Relaxed structures from a DFT study of interstitial N at the metastable form of the coincidence interface of tetragonal MoSi2(110) with O-terminated α-quartz SiO2(0001)

They can include metastable forms and reference structures, such as a clean host or a free molecule. Learned potentials proposed many of the starting structures, and made any amorphous part.

A slab (Mo47O84Si129, net moment 3.6 μB), relaxed in r2SCAN with the first 48 atoms held:
260
Lattice="13.5521 0 0 6.7438 11.755 0 0 0 35.91" pbc="T T F"
Si 11.629 4.915 14.984
Si 16.412 6.561 15.229
Si 6.897 3.696 15.343
Si 12.889 10.057 15.307
Si 10.749 0.169 15.443
Si 2.037 1.526 15.464
O 11.441 3.391 15.498
Si 7.869 8.209 15.552
O 16.243 5.187 16.089
O 13.506 8.804 16.125
O 2.252 0.127 16.235
O 16.265 7.817 16.206
O 7.321 2.45 16.288
O 6.627 4.956 16.338
O 11.479 5.898 16.261
O 17.121 10.687 16.451
O 12.354 11.065 16.483
O 11.217 1.247 16.599
O 8.364 7.029 16.608
O 7.086 9.258 16.568
O 1.825 2.641 16.655
Si 11.406 2.902 17.094
Si 16.162 5.183 17.779
Si 13.852 8.949 17.808
Si 11.579 5.293 17.901
Si 15.999 10.393 17.863
Si 7.041 2.45 17.971
Si 7.023 5.032 18.02
Si 9.335 6.453 18.048
Si 6.999 10.368 17.986
Si 11.564 10.442 18.001
Si 2.583 2.683 18.193
Mo 13.804 3.891 18.23
Mo 16.165 7.792 18.203
Mo 9.335 11.605 18.162
Mo 18.325 11.553 18.248
Mo 4.813 3.811 18.348
Mo 9.316 3.824 18.268
Si 13.864 6.447 18.31
Mo 7.016 7.773 18.266
Mo 11.55 7.816 18.341
Mo 13.792 11.643 18.301
Si 9.194 1.23 18.445
Si 4.851 1.255 18.372
Si 4.839 6.353 18.38
Si 9.421 9.106 18.389
Si 18.327 9.046 18.489
Si 13.203 1.589 18.633
O 3.884 2.498 6.499
O 10.237 9.239 6.721
O 4.848 1.263 6.786
O 8.736 5.079 6.784
O 5.33 7.55 6.796
O 12.912 1.063 6.858
O 15.033 11.204 6.994
O 15.057 5.23 7.102
O 7.736 10.995 7.832
Si 4.485 2.299 7.989
O 8.231 6.038 7.982
O 17.544 9.388 7.968
Si 13.521 0.51 8.24
O 15.644 4.261 8.248
Si 9.961 9.829 8.201
Si 9.053 4.676 8.317
Si 5.045 8.12 8.28
O 9.098 11.269 8.273
O 16.187 9.047 8.38
Si 15.355 10.52 8.403
O 5.636 3.253 8.57
Si 14.591 5.439 8.641
O 10.539 4.72 8.889
O 6.378 8.694 8.984
O 9.105 8.712 9.005
O 11.326 10.261 8.962
O 12.277 0.007 9.148
O 14.403 1.547 9.117
O 8.25 3.496 9.058
O 13.104 5.113 9.103
O 3.602 1.77 9.21
O 14.004 10.096 9.201
O 4.312 7.108 9.309
O 16.297 11.522 9.266
O 15.156 6.663 9.516
Si 6.762 3.432 9.707
Si 7.732 8.615 9.85
Si 11.733 4.973 9.938
Si 2.191 1.688 9.991
Si 12.586 10.151 9.962
Si 17.696 11.65 10.051
Si 16.591 6.888 10.261
O 6.506 4.812 10.506
O 7.722 7.208 10.647
O 6.719 2.175 10.713
O 2.068 3.105 10.763
O 11.421 6.329 10.76
O 12.421 8.806 10.843
O 10.793 1.249 10.923
O 11.859 3.714 10.944
O 7.773 9.84 10.917
O 17.891 10.366 11.034
O 12.565 11.434 10.959
O 2.282 0.485 11.079
O 3.32 5.501 11.056
O 16.434 8.126 11.301
Si 7.168 5.937 11.453
Si 6.377 0.978 11.726
Si 11.923 7.545 11.7
Si 11.227 2.505 11.811
Si 2.565 4.261 11.754
Si 8.368 10.995 11.862
Si 17.181 9.345 12.06
O 8.474 5.294 12.171
O 14.736 4.81 12.395
O 7.765 0.602 12.494
O 6.016 6.384 12.496
O 9.908 3.069 12.577
O 13.178 7.018 12.577
O 10.686 8.013 12.657
O 7.106 11.53 12.728
O 5.238 1.484 12.773
O 3.622 3.651 12.807
O 9.532 10.405 12.835
O 12.355 1.987 12.861
O 16.083 10.186 12.916
O 18.324 8.707 13.031
Si 9.236 4.378 13.247
Si 14.057 5.911 13.349
Si 5.429 7.356 13.64
Si 10.252 9.215 13.65
Si 15.217 11.385 13.561
Si 13.137 0.825 13.657
Si 4.447 2.576 13.665
O 10.44 5.233 13.93
O 15.244 6.667 14.123
O 8.138 3.958 14.356
O 13.087 5.095 14.35
O 11.607 9.698 14.395
O 9.471 0.507 14.527
O 4.319 6.57 14.509
O 14.038 10.761 14.458
O 18.806 11.709 14.536
O 14.227 1.551 14.611
O 3.372 1.829 14.619
O 5.531 3.379 14.557
O 6.721 7.722 14.56
O 9.173 8.722 14.778
Mo 1.44 1.857 20.423
Si 8.219 3.175 20.43
Si 12.688 3.277 20.447
Si 10.45 4.474 20.376
Si 14.953 4.502 20.416
Si 14.996 7.121 20.446
Si 12.707 8.432 20.438
Si 8.193 11.012 20.421
Si 12.713 10.993 20.431
Si 17.193 11.008 20.422
Si 3.672 0.536 20.473
Si 8.176 0.524 20.536
Mo 10.477 1.843 20.518
Mo 5.934 1.858 20.543
Si 3.691 3.201 20.489
Si 5.947 4.453 20.45
Mo 3.68 5.806 20.534
Mo 8.199 5.8 20.468
Mo 12.715 5.816 20.491
Si 5.955 7.091 20.501
Si 10.465 7.107 20.464
Si 8.158 8.387 20.46
Mo 5.941 9.705 20.547
Mo 14.97 9.705 20.545
Si 12.711 0.451 20.603
Si 17.177 8.396 20.551
Mo 10.431 9.721 20.553
Si 4.824 1.216 22.721
Si 9.36 1.221 22.717
Si 2.537 2.519 22.714
Si 7.077 2.522 22.742
Mo 4.812 3.825 22.744
Mo 9.338 3.822 22.739
Mo 13.843 3.821 22.716
Si 7.082 5.141 22.707
Si 11.587 5.147 22.724
Si 16.097 5.141 22.734
Si 4.794 6.436 22.729
Si 9.303 6.428 22.694
Si 13.824 6.453 22.714
Mo 11.579 7.757 22.743
Si 9.318 9.06 22.724
Si 13.849 9.065 22.732
Si 13.861 1.228 22.754
Si 11.581 2.522 22.76
Mo 7.059 7.745 22.765
Mo 16.094 7.746 22.776
Si 18.362 9.057 22.755
Si 7.058 10.347 22.781
Si 16.078 10.349 22.756
Si 11.58 10.358 22.763
Mo 9.291 11.68 22.753
Mo 13.827 11.671 22.787
Mo 18.342 11.666 22.784
Si 10.45 7.105 24.917
Si 3.654 0.535 24.986
Si 8.209 0.57 25.043
Mo 1.426 1.868 24.987
Mo 5.941 1.862 24.997
Si 3.675 3.184 24.988
Si 8.219 3.193 24.986
Si 12.712 3.194 25.036
Si 5.919 4.469 24.978
Si 10.457 4.494 25.025
Si 14.962 4.496 24.977
Mo 3.675 5.786 24.971
Mo 8.192 5.787 24.987
Mo 12.705 5.807 24.972
Si 5.947 7.081 25.027
Si 14.983 7.125 25.036
Si 8.183 8.375 25.029
Si 17.23 8.403 25.015
Mo 5.936 9.693 25.016
Mo 10.428 9.711 24.99
Mo 14.969 9.717 25.028
Si 12.711 0.554 25.056
Mo 10.475 1.877 25.057
Si 12.748 8.416 25.051
Si 8.18 11.014 25.057
Si 12.724 11.014 25.054
Si 17.219 11.003 25.065
Si 4.65 1.335 27.115
Mo 13.84 3.883 27.141
Si 13.865 1.404 27.222
Si 7.121 2.514 27.195
Mo 4.801 3.804 27.161
Mo 9.337 3.86 27.203
Si 7.01 5.037 27.224
Si 16.163 5.146 27.237
Si 4.776 6.374 27.243
Si 9.414 6.451 27.178
Mo 7.099 7.634 27.237
Mo 11.6 7.737 27.16
Mo 16.13 7.756 27.229
Si 11.57 10.229 27.194
Mo 18.369 11.671 27.25
Si 2.503 2.589 27.28
Si 11.634 5.162 27.338
Si 13.925 6.415 27.304
Si 9.365 9.006 27.285
Si 18.396 8.979 27.283
Si 7.076 10.132 27.267
Si 16.051 10.394 27.294
Mo 9.288 11.66 27.285
Mo 13.772 11.678 27.285
Si 9.355 1.21 27.436
Mo 11.531 2.542 27.469
Mo 13.85 9.046 27.751
Si 8.147 5.897 29.046
Si 7.005 11.675 28.987
Si 11.436 11.734 29.033
Si 5.774 2.087 29.109
Si 12.717 7.143 29.329
Si 14.972 7.582 29.46
